Simulation summary

transition-state theory on HSE06-D3(BJ)//r2SCAN+rVV10 run on amorphous SiO2 slab with an areal density of 4.1 OH per nm², etch step (*O)2SiF2 + HF(g) + H2O(g) → (*O)SiF3 + *OH + H2O(g) (HF breaking the Si-O back bond, with H2O as the proton's relay), Si site with initial d(Si–F) = 1.58, 1.58 Å and d(Si–O) = 1.59, 1.61 Å, 1.45 nm² supercell (remark: r2SCAN+rVV10 missed its lab check on barriers; one patch of a glass that a learned potential made; one site of one small amorphous model; the products lie above the transition state; the reference surface relaxed to a lower form; the surface is metastable, as it has a lower form) finished: base-10 logarithm of the forward rate constant in s⁻¹ at 25 °C, with the adsorbed state as the initial state = -1.3, base-10 logarithm of the forward rate constant in s⁻¹ at 250 °C, with the adsorbed state as the initial state = 4.1, base-10 logarithm of the forward rate constant in s⁻¹ at 600 °C, with the adsorbed state as the initial state = 6.8
transition-state theory on HSE06-D3(BJ)//r2SCAN+rVV10 run on Si(100) 2×1 with both atoms of every dimer bearing one Cl, etch step (*Si)GeCl3 → *SiCl + GeCl2(g) (GeCl2 leaving; once the site has reacted with 2 Cl2; Ge in place of the reacting Si atom), 1.18 nm² surface cell (remark: r2SCAN+rVV10 missed its lab check on barriers; includes the strain of a crowded layer) finished: log10 of the kinetic constant in s⁻¹ for going from an intermediate over the transition state at 25 °C = 9.1, log10 of the kinetic constant in s⁻¹ for going from an intermediate over the transition state at 250 °C = 10.7, log10 of the kinetic constant in s⁻¹ for going from an intermediate over the transition state at 600 °C = 11.5
transition-state theory on HSE06-D3(BJ)//r2SCAN+rVV10 run on Cl-terminated Si0.5Ge0.5(001)-(2×1), pseudomorphically strained to Si (−2.0%), reaction SiCl2(g) + Cl* → SiCl3* (insertion in a surface bond) at a surface Si atom, 2.36 nm² surface cell (remark: not checked against measurements; one random arrangement of the alloy) finished: base-10 logarithm of the rate constant (s⁻¹) at 800 °C, with the adsorbed state as the initial state = 10.0, base-10 logarithm of the rate constant (s⁻¹) at 1000 °C, with the adsorbed state as the initial state = 10.2
transition-state theory on HSE06-D3(BJ)//r2SCAN+rVV10 run on clean Si(001)-2×1, with one C atom just under the site, reaction SiH3CH3(g) → SiH2CH3* + H* (dissociative adsorption) at the two atoms of one dimer (bare Si and bare Si), 2.36 nm² cell (remark: r2SCAN+rVV10 missed its lab check on barriers) finished: base-10 logarithm of the rate constant (s⁻¹) at 800 °C, with the adsorbed state as the initial state = 10.4, base-10 logarithm of the rate constant (s⁻¹) at 1000 °C, with the adsorbed state as the initial state = 10.6
transition-state theory on rev-vdW-DF2//r2SCAN+rVV10 run on hydroxylated (010) surface of β-Ga2O3 with terminal and bridging OH densities of 5.8 and 5.8 nm⁻², respectively, reaction O-GaMe2* + N2O → O-GaMe(OMe)* + N2 (oxidant's insertion; following O-H* + GaMe3 → O-GaMe2* + CH4; the grafted Ga is bonded to one O and one OH of the surface), 1.37 nm² surface cell (remark: not checked against measurements) finished: base-10 logarithm of the rate constant (s⁻¹) at 300 °C, with the adsorbed state as the initial state = -3.7, base-10 logarithm of the rate constant (s⁻¹) at 400 °C, with the adsorbed state as the initial state = -1.2
transition-state theory on HSE06-D3(BJ)//r2SCAN+rVV10 run on clean Si(001)-(2×1) with a subsurface P atom under the reaction site, reaction PH3(g) → PH2* + H* (dissociative adsorption) at the two atoms of one dimer (bare Si and bare Si), 2.36 nm² surface cell (remark: r2SCAN+rVV10 missed its lab check on barriers; its electronic state is in doubt; the adsorbed state is at another site) finished: base-10 logarithm of the rate constant (s⁻¹) at 400 °C, with the adsorbed state as the initial state = 7.3, base-10 logarithm of the rate constant (s⁻¹) at 600 °C, with the adsorbed state as the initial state = 8.4, base-10 logarithm of the rate constant (s⁻¹) at 800 °C, with the adsorbed state as the initial state = 9.1, base-10 logarithm of the rate constant (s⁻¹) at 1000 °C, with the adsorbed state as the initial state = 9.6
transition-state theory on r2SCAN+rVV10 run on β-Si3N4(0001) with 6.0 surface NH2 and 6.0 surface NH species per square nanometre, reaction N-H* + N-Si(SiCl3)Cl2* → (N)2Si(SiCl3)Cl* + HCl (later ligand exchange; following N-H* + Si2Cl6 → N-Si(SiCl3)Cl2* + HCl; the grafted Si is bonded to one NH of the surface; SiCl3 = trichlorosilyl), 1.50 nm² surface cell (remark: this method missed its lab check on barriers; may be largely strain; the products lie above the transition state; the saddle may be that of another motion) finished: log₁₀ of the first-order rate constant for barrier crossing at 100 °C, in s⁻¹ = -6.7, log₁₀ of the first-order rate constant for barrier crossing at 200 °C, in s⁻¹ = -2.3, log₁₀ of the first-order rate constant for barrier crossing at 300 °C, in s⁻¹ = 0.6, log₁₀ of the first-order rate constant for barrier crossing at 400 °C, in s⁻¹ = 2.7
transition-state theory on r2SCAN+rVV10 run on Mo(110) at a terrace loading of 0.9 F/nm², etch step *MoF + *F → MoF2(g) (the Mo is an adatom, and takes F from the terrace), 1.12 nm² surface cell (remark: not checked against measurements; a higher saddle may lie on the way; the products lie above the transition state) finished: log10 of the barrier-crossing rate constant in s⁻¹ at 25 °C = 1.7, log10 of the barrier-crossing rate constant in s⁻¹ at 250 °C = 6.5, log10 of the barrier-crossing rate constant in s⁻¹ at 600 °C = 9.1
transition-state theory on rev-vdW-DF2//r2SCAN+rVV10 run on Ge(110), with one H on each top Ge atom, etch step (*Ge)(*GeH)2GeH + H2O(g) + H2O(g) → (*Ge)(*GeH)2Ge(OH) + H2(g) + H2O(g) (H2O replacing H, with a second H2O as the proton's relay), 1.36 nm² cell (remark: r2SCAN+rVV10 missed its lab check on barriers) finished: log10 of the forward rate constant (s⁻¹) at 25 °C, starting from the adsorbed reactant = -13.2, log10 of the forward rate constant (s⁻¹) at 250 °C, starting from the adsorbed reactant = -3.5, log10 of the forward rate constant (s⁻¹) at 600 °C, starting from the adsorbed reactant = 1.6
transition-state theory on r2SCAN+rVV10 run on monoclinic HfO2(-111) ALD starting surface with 2.3 terminal hydroxyls and 2.3 bridging hydroxyls (OH) per nm², reaction O-H* + HfI4 → O-HfI3* + HI (first ligand exchange), 1.31 nm² surface cell (remark: this method missed its lab check on barriers; a higher saddle may lie on the way; a lower path may exist; other bonds change too; the products lie above the transition state) finished: base-10 logarithm of the rate constant (s⁻¹) at 100 °C, with the adsorbed state as the initial state = -0.7, base-10 logarithm of the rate constant (s⁻¹) at 200 °C, with the adsorbed state as the initial state = 2.2, base-10 logarithm of the rate constant (s⁻¹) at 300 °C, with the adsorbed state as the initial state = 4.0, base-10 logarithm of the rate constant (s⁻¹) at 400 °C, with the adsorbed state as the initial state = 5.4